DFT results

r2SCAN+U predicts that Ni2V2O7 [P21/c] has a shear modulus G of 58 GPa and a modulus of elasticity in tension of 150 GPa.